Calculated properties

MnSnNSb [P3m1]
functional: MACE-MPA-0 (machine-learned potential)
elastic constant C44: 4.47 GPa
Poisson's ratio (Hill average): 0.419
longitudinal speed of sound in a polycrystal: 3.095 km/s
transverse speed of sound in a polycrystal: 1.156 km/s
elastic Debye temperature: 141.3 K

ordered Cd₀.₅Zn₀.₅O [P3m1]
functional: MACE-MPA-0 (machine-learned potential)
elastic constant C44: 20.05 GPa
Poisson's ratio (Hill average): 0.385
longitudinal speed of sound in a polycrystal: 4.861 km/s
transverse speed of sound in a polycrystal: 2.105 km/s
elastic Debye temperature: 289.7 K

InCuAu₂Sb [P3m1]
functional: PET-OMAD-S (machine-learned potential)
elastic constant C44: 10.08 GPa
Poisson's ratio (Hill average): 0.445
longitudinal speed of sound in a polycrystal: 3.017 km/s
transverse speed of sound in a polycrystal: 0.952 km/s
elastic Debye temperature: 119.4 K

BiCs₄SbCl₁₂ [P3̄m1]
functional: MACE-MPA-0 (machine-learned potential)
elastic constant C44: 1.74 GPa

CdZnS2 [P3m1]
functional: PET-OMat-S (machine-learned potential)
elastic constant C44: 20.90 GPa

Zn₃Be₂S₃Se₂ [R3m]
functional: WC
remark: doubtful
elastic constant C44: 32.82 GPa

Pt2LiZn [P4/mmm]
functional: PET-OMAD-S (machine-learned potential)
elastic constant C44: 84.59 GPa
Poisson's ratio (Hill average): 0.329
longitudinal speed of sound in a polycrystal: 3.932 km/s
transverse speed of sound in a polycrystal: 1.985 km/s
elastic Debye temperature: 280.9 K

Ca3AlN3 [P4/mmm]
functional: MACE-MPA-0 (machine-learned potential)
elastic constant C44: 33.25 GPa